First-principles data

Compound, Case, Method, Remark, Result
decomposition of adsorbed Al(CH3)2 to adsorbed Al(CH3) and adsorbed CH3 on the Mo(111) surface, -, optB88-vdW//rev-vdW-DF2, the same calculation in rev-vdW-DF2 missed its lab check, activation barrier from the adsorbed reactant 0.39 eV
the reaction SiHCl3* → SiHCl2* + Cl* on Rh(211), -, rev-vdW-DF2, this method missed its lab check; it probably has a faster way to split; the saddle is mainly another motion than the bond's breaking; further bonds break past the saddle, activation barrier from the adsorbed reactant 0.08 eV; energy of the transition state relative to the gas-phase reactant -0.85 eV
elementary step RuOF* → RuO* + F* on I-covered Ru(0001) with 5.9 preadsorbed I atoms per nm², 1.02 nm² cell, rev-vdW-DF2, "this method missed its lab check on clean surfaces' barriers; the barrier may be too low, as DFT didn't follow the whole path", "activation barrier from the adsorbed reactant 0.79 eV; reverse activation barrier from the separately adsorbed products 1.11 eV; energy of the transition state less that on the clean surface, both relative to the gas 0.90 eV"
reaction SiCH3* → CH3* + Si* on Si-terminated tetragonal MoSi2(112), -, optB88-vdW//rev-vdW-DF2, the same calculation in rev-vdW-DF2 missed its lab check; the surface itself rearranges, activation barrier from the adsorbed reactant 1.04 eV